DFT results

Task: estimate the PBEsol on r2SCAN geometries result for one impact of a neutral 25 eV Cl atom on fluorinated m-HfO2(-111) slab with F coverage of 18.3 nm⁻² (0° incidence (along the normal), aimed 0.1 Å from the top Hf atom, passing an F 1.8 Å above the top at 0.54 Å and an Hf at the top at 0.10 Å, slab temperature 0 K, at the time the force on the projectile peaks) (remark: not checked against measurements; one trajectory, not a mean).
Answer: potential energy with respect to the substrate at rest and the projectile at infinite separation 8.68 eV